Calculated properties

1. rhombohedral B8Hf3KO2Sc2 (#166): r2SCAN calculated density 7.50 g/cc, decomposition energy (negative if stable) 65 meV/atom, cohesive energy of the solid 6.67 eV atom⁻¹, density of states at the Fermi level 0.23 per eV per atom
2. orthorhombic AsInMg2Te2 (#36): r²SCAN+rVV10 formation energy per atom -0.76 eV atom⁻¹
3. rhombohedral B4C2LaTh (#166): r2SCAN calculated E_gap 0.00 eV
4. Ti2NiAg2 (I4/mmm): r2SCAN K0 121 GPa
5. orthorhombic Cu2La2Ni (#63), (010) face, ISPIN = 1: r2SCAN E_surf 0.62 J m-2
6. V5Mn2Ru (P4/mmm): r2SCAN largest local moment 2.26 μB, magnetisation μ0M 0.07 T, absolute spin polarisation at the Fermi level 45 %
7. PbBi2Sc2SnO12 (Cmm2): G₀W₀@r²SCAN calculated QP gap at the G0W0 level 2.17 eV
8. ScZnPO (R-3m), interstitial H: the study of a defect (r²SCAN, against HSE06's band edges) formation energy of the defect with the Fermi level at mid-gap, under growth conditions that favour it 0.80 eV
9. orthorhombic CuPS (#33): r2SCAN calculated density 4.09 g/cc, decomposition energy (negative if stable) 46 meV/atom, cohesive energy of the solid 3.66 eV atom⁻¹
10. tetragonal N8RbSr3 (#129): r²SCAN+rVV10 calculated E_gap 0.00 eV
11. orthorhombic AlLa3O6 (#62), (121) face: r2SCAN ionization energy 5.07 eV
12. ThP2O7 (P21): HSE06 calculated minimum direct band gap 7.32 eV
13. rhombohedral Re2Zr (#166): r2SCAN shear modulus G 58 GPa, tensile modulus 163 GPa
14. tetragonal Ag5BiF8 (#119): HSE06 calculated E_gap 3.06 eV
15. Zr4Au2C3 (P-3m1): r2SCAN calculated density 9.43 g/cc, decomposition energy (negative if stable) 21 meV/atom, cohesive energy of the solid 6.69 eV atom⁻¹, density of states at the Fermi level 0.22 per eV per atom
16. triclinic O8TeWZr (#1): r2SCAN formation energy per atom -2.15 eV atom⁻¹